{"formula": "free-standing HfO2 slab (parent phase: polar orthorhombic Pca21, orientation: (100), cation layers: 7)", "case": "polar axis: c, adsorbates: none", "xc": "one-shot HSE06 on r2SCAN+rVV10 orbitals and geometries", "remark": "not checked against measurements; the k-mesh can miss a band edge", "ionisation energy (mean of both faces) [eV]": 8.45, "electron affinity (mean of both faces) [eV]": 2.91, "calculated band gap (counting any surface states) [eV]": 5.5}
{"formula": "t-ZrO2 (101) slab in vacuum (P42/nmc, 5 cation layers)", "case": "top and bottom surfaces each with 4 additional O bonded as peroxide per 45 Å² in-plane cell, indices in the 3.6 × 3.6 × 5.2 Å basis", "xc": "one-shot HSE06 on r2SCAN+rVV10 orbitals and geometries", "remark": "not checked against measurements; the k-mesh can miss a band edge", "ionisation energy (face with the higher vacuum level) [eV]": 8.30, "ionisation energy (face with the lower vacuum level) [eV]": 8.16, "electron affinity (face with the higher vacuum level) [eV]": 3.62, "electron affinity (face with the lower vacuum level) [eV]": 3.47, "calculated band gap (counting any surface states) [eV]": 4.7}